crystal, system, method, remark, binding energy (positive if bound) relative to 2 free H atoms (Fermi level at the VBM of monoclinic HfO2) [eV], binding energy (positive if bound) relative to 2 free H atoms (Fermi level at mid-gap of monoclinic HfO2) [eV]
"missing O atom with 2 H atoms added, near the boundary of monoclinic HfO2(001) on amorphous SiO2", "within monoclinic HfO2, 0.2 Å away from interface no. 1", r²SCAN, one site in one model; the defect moves or rebonds away from this site; the passivant doesn't stay bonded at the defect; not checked against measurements, 9.25, 4.67